Q: What does RPBE//r2SCAN+rVV10 give for the reaction Sb (adatom) + P (top layer) → Sb (top layer) + P (adatom) (an adatom's exchange into the top layer) on clean InP (110) (1.47 nm² cell) (remark: not checked against measurements)?
A: The reaction energy (ΔE$_{rxn}$) is 0.74 eV.